Calculated properties

formula; symmetry; case; functional; surface energy [J/m²]
V4SiSb2; I4/mcm; (100) surface, ending in half a plane of Sb over V, half a plane of Sb and V; r2SCAN; 1.85
TbPtIn; P-62m, hexagonal; (10-10) face, Tb termination above Pt; r2SCAN; 1.42
hcp Tc; P63/mmc; (0001) surface, ending in Tc over Tc; r2SCAN; 2.34
Ca2V2O7; C2/m; (010) surface, ending in Ca over 2 O; r2SCAN; 0.72
VP2O7; P2_1, monoclinic; (100) face, O termination above O; r2SCAN+U; 0.99
Pd2B; Pnnm, orthorhombic; (100) face, half a layer of B termination above 2 Pd; r2SCAN; 1.80
C16H36Ag2N4O5; C2, monoclinic; (10-1) face, H (out of 3 H) termination above H (out of CH3O), C, CH2O (out of CH3O), 2 H, 2 H (out of 3 H) and O; r2SCAN+rVV10; 0.14
HoCo2In; Pmma, orthorhombic; (100) face, half a layer of Co termination above HoCoIn; r2SCAN; 1.51